{"compound": "lanthanum nitride", "space_group": "Fm-3m, No. 225", "system": "on the lattice of ThN", "lab value": "unstrained LaN (Fm-3m): Debye temperature = 300 K (calorimetric)", "method": "r2SCAN meta-GGA", "polycrystalline Poisson's ratio ν (Hill average)": 0.302, "polycrystalline P-wave velocity [km/s]": 6.120, "transverse acoustic velocity vT in polycrystalline form [km/s]": 3.260, "Debye temperature derived from elastic moduli [K]": 419.5}